DFT results

With HSE06-D3//r2SCAN+rVV10, we obtain for SiH2(NEt2)2 adsorbed on hydroxylated monoclinic HfO2(-111), with 2.3 terminal OH, 2.3 bridging OH and 2.3 H2O per nm² (undissociated, 0.57 molecules/nm²) (remark: not checked against measurements) an adsorption energy (negative if bound) of -1.22 eV. Calculations on 4 W atoms clustered on an α-cristobalite SiO2(101) surface having 4.9 single surface hydroxyls (one OH per Si) per nm² (lowest-energy flat-lying configuration) with r2SCAN+rVV10 (remark: may include a change of the surface itself) yield a shortest W-W distance within the cluster of 2.28 Å, a shortest distance to a surface O atom of 2.19 Å, a net Bader charge on the cluster of 0.77 e, a net Hirshfeld spin moment on the cluster of 0.0 μB and an adhesion energy against the free cluster frozen in this shape (positive if bound) of 2.99 eV. Calculations on the gas-phase dissociative ionization e⁻ + SnHMe2 → SnHMe + CH3⁺ + 2 e⁻ with r2SCAN-D4//ωB97X-D3(BJ) (remark: not checked against measurements) yield a thermochemical threshold energy at 0 K of 11.82 eV. With r²SCAN, we obtain for an In atom (with a share of the trapped electrons; neighbours O at 2.12, 2.18 and 2.30 Å; nearest metal Ga at 3.04 Å; 1.62 Å from the defect) at an O vacancy (charge 0; the missing O was bonded to 3 In and 1 Ga; nearest metals In at 1.6 Å, In at 2.2 Å, In at 2.5 Å, Ga at 2.6 Å and Zn at 3.4 Å) in InGaZnO4 in a low-density amorphous state at 4.75 g/cm³ (remark: a learned potential made the glass) a gain of s electrons in the atom's sphere (relative to the same atom without the defect) of 0.21. With harmonic transition-state theory on rev-vdW-DF2, we obtain for the surface reaction CCCCC_ads → CCCC_ads + C_ads over Rh(211) (remark: this method missed its lab check on barriers) a log10 of the forward rate constant in s⁻¹ (200 °C) of 2.1, a log10 of the forward rate constant in s⁻¹ (300 °C) of 4.1, a log10 of the forward rate constant in s⁻¹ (400 °C) of 5.5 and a log10 of the backward rate constant in s⁻¹ (300 °C, per site at unit coverages) of -5.4. With r2SCAN on r2SCAN+rVV10 geometries, we obtain for a C atom (in C2H5; bonded to 3 H and C; one of 2 alike) of reacted AlEt3 (split into C2H5Al (on O) and 2 × C2H5 (on Al)) on clean α-Al2O3(0001) surface (surface concentration Γ = 0.73 nm⁻²) (remark: other products may be lower) a Bader charge of C (ground state) of 0.02 e, a Bader charge of C (with the core hole, counting its charge) of -1.10 e and an adsorbate's gain of Bader electrons with the core hole (which overstates the charge transfer) of 0.11. With r2SCAN+rVV10, we obtain for monoclinic ZrO2, space group P21/c, with Si on 6.25% and Sn on 6.25% of cation sites (relaxed lattice parameters and positions (zero stress), one Zr28Si2Sn2O64 SQS, no configurational averaging) (remark: not checked against measurements; the monoclinic phase is strongly distorted; a more distorted form of the stress-free monoclinic phase is lower) a shortest edge of the pseudocubic cell of 5.109 Å, a middle edge of the pseudocubic cell of 5.115 Å and a longest edge of the pseudocubic cell of 5.378 Å. Calculations on polar orthorhombic (Pca21) Hf0.5Zr0.5O2 with Mn on 9.38% of the cation sites and compensating vacancies on 4.69% of the O sites (relaxed lattice parameters and positions (zero stress), one Zr15Hf14Mn3O61 SQS, no configurational averaging) with PBEsol (remark: not checked against measurements) yield a mean optical permittivity of 5.38.